compound & system & functional & remark & mean ICOHP of the intact back bonds to Si, Ti before the modification (surface Si bonded to 2 H of the added atoms) [eV] & mean ICOHP of the intact back bonds to Si, Ti after the modification (surface Si bonded to 2 H of the added atoms) [eV] \\
\hline
rearranged form of bare C54-TiSi2(001), after adsorbing 11.5 H per nm² & 1.57 nm² cell & r2SCAN+rVV10 & a rebuilt layer, which a real surface needn't reach; from a provisional projection & -2.57 & -1.88 \\